Computed values

harmonic transition-state theory on RPBE//rev-vdW-DF2 run on CH3* dissociation to CH2* and H* on the Mo(321) surface at a precoverage of 7.2 CH3 nm⁻², simulation cell of 1.11 nm² in the surface plane (remark: the search may have missed a lower arrangement of the layer) finished: log10 of the forward rate constant in s⁻¹ (200 °C) = 9.5, log10 of the forward rate constant in s⁻¹ (300 °C) = 10.1, log10 of the forward rate constant in s⁻¹ (400 °C) = 10.5, log10 of the backward rate constant in s⁻¹ (300 °C, per site at unit coverages) = 4.9
r2SCAN on r2SCAN+rVV10 geometries run on pristine (010) facet of β-phase Ga2O3, surface O atom (bonded to Ga, and to Ta of the adsorbate; 1.0 Å above the adsorbate-free surface's top heavy atom) beside reacted TaCl5 (split into Cl4Ta (on Ga and O) and Cl (on Ga)), areal coverage of 0.73 per square nanometer (remark: the surface is metastable, as it has a lower form; other products may be lower) finished: Bader charge of O (ground state) = -1.14 e, Bader charge of O (with the core hole, counting its charge) = -0.70 e
LAK on r2SCAN geometries run on amorphous In-Ga-O with In:Ga = 1:5, O atom (bonded to 3 Ga; 2.70 Å from the defect) at an O vacancy with one H 3.2 Å away (charge -1; as H on metal; the missing O was bonded to 3 Ga; the metals nearest to the vacant site are Ga at 1.6 Å, In at 1.8 Å, Ga at 2.1 Å, Ga at 3.1 Å and Ga at 3.4 Å) (remark: such values missed their lab check; a learned potential made the glass; metals trap two of the electrons, and in HSE06 such forms are almost never as stable as charge +1) finished: quadrupole coupling C_Q of ¹⁷O = 4.34 MHz
ωB97M-V/SMD//B3LYP-D4 with 12 explicit outer waters run on deprotonation of [Sn(C2H6O7P2)(H2O)2] to [Sn(C2H6O7P2)(OH)(H2O)]⁻ and H⁺ in aqueous solution, ligand, in any protonation state: 1-hydroxyethane-1,1-diphosphonate (remark: this method missed its lab check; the method's mean absolute error on like measurements is 1.6 log units) finished: pKa at 25 °C = 4.7, standard Gibbs energy of reaction at 25 °C = 26.7 kJ/mol